Within r2SCAN+rVV10, Nd2GeS (space group C2/c, #15) is found to have an average volume per atom of 26.0 Å3/atom. Zn15PdTe15 (space group Pmm2) was studied in DFT (r2SCAN), where its average volume per atom equals 28.0 Å3/atom. K3ScBr6 (space group C2/c) was studied in r2SCAN+rVV10, where its average volume per atom equals 33.8 Å3/atom. Within DFT (r2SCAN), ordered Cd0.5Zn0.5 (space group P-6m2, #187) is found to have an average volume per atom of 18.2 Å3/atom.